DFT results

a (010)-oriented Ga5InMg6 surface in No. 12 (12.9 Å thin film) was studied in hybrid DFT (HSE06) (remark: doubtful), where its density of states within about 0.2 eV of the Fermi energy equals 0.332 states/eV per atom. Hf substituting for Ca (site 1 of 3) in Ca5Y3S8 in R-3m (1 in 10) was studied in r2SCAN+SOC, where its density of states within about 0.4 eV of the Fermi energy equals 0.337 states/eV per atom. Within r2SCAN+SOC, Mg2Rh2Si in No. 127 is found to have a density of states within about 0.2 eV of the Fermi energy of 0.429 states/eV per atom. Within DFT-LDA, Br3K in No. 166 (remark: doubtful: it includes the strain energy of another functional's geometry) is found to have a formation energy per atom of -1.14 eV per atom. Within DFT (r2SCAN), a (11-20)-oriented Co2La6Rh surface in No. 162 (13.9 Å thin film) is found to have an E_surf of 0.85 J/m². a (010)-oriented Al4As4InP surface in No. 8 (6.1 Å thin film) was studied in hybrid DFT (HSE06), where its electron affinity χ equals 4.77 eV. Neutral interstitial H in CHf2InZr in No. 123 (relative to the pure elements, supercell of 30 atoms) was studied in DFT (PBEsol), where its formation energy equals -0.22 eV. A Ca-for-Sn substitution (site 1 of 2) in FeSn2 in No. 69 (site fraction 1/24) was studied in DFT (r2SCAN), where its substitutional energy equals -0.69 eV. a (100)-oriented α-C3Mg2 surface (7.9 Å thin film) was studied in DFT (PBEsol), where its E_surf equals 1.49 J/m². a (11-20)-oriented GeHf2N surface in No. 194 (4.8 Å thin film) was studied in hybrid DFT (HSE06), where its work function Φ equals 3.33 eV. CoCuMoRh in No. 119 was studied in hybrid DFT (HSE06), where its density of states within about 0.4 eV of the Fermi energy equals 0.424 states/eV per atom, its modulus of rigidity (Hill average) equals 103.3 GPa, its Hill-averaged Young's modulus equals 273.8 GPa, its enthalpy of mixing ΔH_mix from the I4/mmm end members MoRh2Cu and MoCo2Cu equals 13.38 meV per atom, its ν (Hill average) equals 0.325 and its speed of sound (longitudinal, polycrystalline) equals 6.120 km/s. A neutral Fe-on-Al antisite in Fe4CoAl in P4/mmm (24-atom cell) was studied in DFT (PBEsol), where its density of states within about 0.4 eV of the Fermi energy equals 1.036 states/eV per atom, its spin polarisation near the Fermi level equals 0.54 %, its total magnetic moment per cell equals 41.75 μ_B and its largest atomic spin magnetic moment equals 2.537 μ_B. Within DFT (r2SCAN), a Cu-for-Mg substitution (site 2 of 3) in ordered Mg0.625Zn0.375O in No. 166 (x_Cu = 6.67%) (remark: doubtful: the cell's symmetry or starting geometry may have kept it from a lower structure) is found to have a theoretical widest band gap in the vicinity of the Fermi level of 1.072 eV and a theoretical energy of the lowest unoccupied state relative to the highest occupied state of 0.836 eV. Within hybrid DFT (HSE06), the (11-20) surface of IrRh2CoAl4 in R-3m (6.2 Å film) is found to have a work function Φ of 4.91 eV. a (11-20)-oriented N4TaW3 surface in No. 187 (4.3 Å thin film) was studied in r2SCAN+SOC (remark: doubtful: it includes the strain energy of another functional's geometry), where its E_surf equals 2.37 J/m². Within DFT (PBEsol), FeMn3Nb4 in No. 47 is found to have a density of states within about 0.4 eV of the Fermi energy of 0.718 states/eV per atom, a spin polarisation near the Fermi level of 22.56 % and a largest atomic spin magnetic moment of 0.845 μ_B. An Ag-for-Si substitution in wurtz-stannite Cu2MgSe4Si (site fraction 1/4) was studied in MACE-MPA-0 (machine-learned potential), where its substitutional energy equals 1.92 eV. Within GAM, Mn2S8Zr3 in No. 12 is found to have a formation energy per atom of -1.00 eV per atom. The (110) surface of Ta2Nb2CrN5 in I4mm (6.5 Å film) was studied in DFT (r2SCAN) (remark: not the ground state), where its magnetic moment equals 0.31 μB per atom. Sb substituting for Te (next to 5 Mn) in Mn3AlTe6 in P1 (1 in 18) was studied in hybrid DFT (HSE06), where its total magnetic moment per cell equals 35.16 μ_B and its largest atomic spin magnetic moment equals 4.257 μ_B. Within DFT (r2SCAN), a neutral Mg vacancy in ordered CaMg1.5Zn0.5 in No. 166 (24-site supercell) is found to have a density of states within about 0.4 eV of the Fermi energy of 0.616 states/eV per atom. Within DFT (PBEsol), a neutral O vacancy (next to 3 Ti) in NbO4Ti in No. 51 (relative to the pure elements, supercell of 24 atoms) (remark: doubtful) is found to have a formation energy of 5.45 eV. Within DFT (r2SCAN), a thin (010)-oriented layer of Co3IrRu (around 7 Å in thickness, indices relative to the ordered structure's axes, outermost Co exchanged for Rh) is found to have a theoretical bandgap of 0.00 eV. Within HISS+SOC, a (100)-oriented HgSe surface in No. 59 (10.8 Å thin film) is found to have a valence band maximum below the vacuum level of 6.14 eV. Experimentally, HgSe (F-43m) has an ionisation energy of 5.8 eV (photoelectric threshold). Si substituting for Al in AgAlSnSe4 in Imma (1 in 4) was studied in PET-OMat-S (machine-learned potential), where its substitutional energy equals 1.58 eV. GeNi2O4 in No. 227 was studied in DSH, where its theoretical widest band gap in the vicinity of the Fermi level equals 4.358 eV, its theoretical energy of the lowest unoccupied state relative to the highest occupied state equals 4.358 eV and its largest atomic spin magnetic moment equals 1.827 μ_B. Experiment gives it an ordered moment of 2.2 μB (spinel, for Ni, neutron diffraction). Within DFT-LDA, a neutral N interstitial in SrPtGa in P-6m2 (24-atom cell) is found to have a density of states within about 0.4 eV of the Fermi energy of 0.497 states/eV per atom. a (10-10)-oriented Ge2PtTi6 surface in No. 189 (6.2 Å thin film) was studied in GAM, where its work function Φ equals 3.97 eV. Within DFT (PBEsol), F6FeMgSn in No. 5 is found to have a largest atomic spin magnetic moment of 3.438 μ_B. a (001)-oriented Pb2S3Sn surface in No. 71 (6.2 Å thin film) was studied in TASK, where its work function Φ equals 3.13 eV. A P-for-O substitution (site 3 of 6) in Bi2O12S3 in No. 15 (site fraction 1/24) was studied in SCAN+rVV10, where its total magnetic moment per cell equals 1 μ_B and its largest atomic spin magnetic moment equals 0.391 μ_B. Within HISS+SOC, a (101)-oriented CoNb2 surface in No. 140 (5.7 Å thin film) is found to have a work function Φ of 4.06 eV.